TaNb$_3$N$_4$ (tantalum niobium nitride) (Pmm2), -3% equibiaxial strain in (001), other strain components zero
functional: PET-OMAD-S (machine-learned potential)
energy relative to the unstrained cell: 44.13 meV/atom
mean in-plane stress, positive in tension: -24.38 GPa

HfVS4, sheet
functional: GGA-PBEsol
lattice constant a: 3.392 Å
lattice constant b: 5.890 Å
mean distance to the nearest neighbour: 2.401 Å
height between the outermost atoms: 2.961 Å

germanium dichloride (GeCl$_2$), 2D sheet
functional: PET-OMAD-S (machine-learned potential)
lowest optical phonon at the zone centre (negative if imaginary): 41.29 cm⁻¹

beta-gallium oxide (C2/m), +4.5% equibiaxial strain in (001), other strain components zero
functional: GGA-PBEsol
energy relative to the unstrained cell: 45.87 meV/atom
mean in-plane stress, positive in tension: 15.23 GPa

MoReS$_3$Se (P3m1), +1.5% strain applied along the [1$\bar{1}$00] axis
functional: PBE+D3(BJ)
calculated band gap: 0.00 eV

CaPbSn$_2$O$_6$ (calcium lead tin oxide) (Pmm2)
functional: GGA-PBEsol
density: 7.136 g/cm³
mean distance to the nearest neighbour: 2.116 Å
lattice constant a: 4.035 Å
lattice constant b: 8.097 Å
lattice constant c: 4.136 Å
mean distance from the Sn site to its 6 nearest neighbours: 2.050 Å

orthorhombic MnNiGe, under uniaxial strain of +3.6% in the [010] direction, other dimensions fixed
functional: optB88-vdW
calculated band gap: 0.00 eV

Ca2InVO5 (Ima2)
functional: PBE+U
magnetic moment: 0.22 μB/atom

intermetallic RuFeGa$_2$ (P4/mmm), at 6 GPa
functional: GGA-PBE
remark: doubtful
magnetic moment: 0.26 μB/atom

TiHf$_2$NbO$_8$ (titanium hafnium niobium oxide) (Cmm2)
functional: SevenNet-l3i5 (machine-learned potential)
lowest optical phonon at the zone centre (negative if imaginary): 80.07 cm⁻¹

K2SrNiN6O12 (Fm-3), at 1.5 GPa
functional: r²SCAN
magnetic moment: 0.09 μB/atom

barium carbide (BaC$_2$) (C2/c)
functional: HSE06@PBE
calculated band gap: 3.32 eV

W2V2S7Se (Pm), on the lattice of W2Mo2S7Se
functional: PBE+D3(BJ)
density of states within about 0.4 eV of the Fermi level: 0.453 states/eV per atom

NaAgCl$_2$ (sodium silver chloride) (P$\bar{3}$m1), ε$_{biax}$ = -2.25% in the (0001) plane
functional: PET-MAD-S 1.6 (machine-learned potential)
volume: 21.4 Å³/atom

SnMoO$_5$ (tin molybdenum oxide) (Amm2), at 10 GPa
functional: DFT-LDA
volume: 12.9 Å³/atom

intermetallic NiCuAl$_2$ (P4/mmm), ε$_{biax}$ = -1% in the (001) plane
functional: MACE-MPA-0 (machine-learned potential)
remark: without LO-TO splitting
highest zone-center phonon: 320 cm-1

ScNbSe$_4$ (scandium niobium selenide) (P$\bar{6}$m2), ε$_{biax}$ = -1.2% in the (0001) plane
functional: PBE+D3(BJ)
density of states within about 0.2 eV of the Fermi level: 0.977 states/eV per atom
mean in-plane stress, positive in tension: -1.655 GPa

Fe3Co10Pt (P3m1), +2% biaxial strain in the (0001) plane
functional: GGA-PBEsol
magnetic moment: 1.69 μB/atom

BiSbSeTe$_2$ (C2/m), +3% equibiaxial strain in (100), other strain components zero
functional: HSE
remark: doubtful: the gap is so narrow that the bands may be crossed or inverted
calculated band gap: 0.10 eV

CoNiSi$_2$ (cobalt nickel silicide) (P4/mmm), ε$_{biax}$ = -2.4% in the (100) plane
functional: PET-OMat-S (machine-learned potential)
volume: 10.9 Å³/atom

zinc-blende ZnTe
functional: GGA-PBE
Poisson's ratio (Hill average): 0.279
longitudinal speed of sound in a polycrystal: 3.692 km/s
transverse speed of sound in a polycrystal: 2.044 km/s
elastic Debye temperature: 219.9 K
experiment: Poisson's ratio 0.31, longitudinal speed of sound 3.8 km/s (298 K), Debye temperature 225 K (cubic, single crystal)

Ge3Sn3N8 (P-6)
functional: r²SCAN
volume: 14.3 Å³/atom

Re$_2$SSe$_3$ (P3m1), keeping the W$_2$SSe$_3$ lattice
functional: DFT-LDA
density of states within about 0.2 eV of the Fermi level: 0.821 states/eV per atom

TiSi3C4 (P3m1)
functional: GGA-PBEsol
hole mass (harmonic mean over directions): 0.619 m_e